Calculated properties

PtSe₄Sn (Imma, no. 74) was studied in DFT (r2SCAN), where its hole conductivity effective mass (directional harmonic mean) equals 0.544 m₀, its Voigt–Reuss–Hill shear modulus equals 25.90 GPa, its Hill-averaged Young's modulus equals 64.23 GPa, its isotropic Poisson ratio (VRH) equals 0.240 and its longitudinal sound speed in the polycrystalline material equals 3.332 km s⁻¹. Within MS1, CdHgPb₄S₄Se₂ (P1, no. 1) is found to have a hole conductivity effective mass (directional harmonic mean) of 0.463 m₀. Ge₂N₈Si₃Sn (Pm, no. 6) was studied in r²SCAN+D3(BJ)-ATM, where its hole conductivity effective mass (directional harmonic mean) equals 1.391 m₀. Within DFT (PBEsol), CsRbS (F-43m, no. 216) (remark: doubtful) is found to have a hole conductivity effective mass (directional harmonic mean) of 2.136 m₀.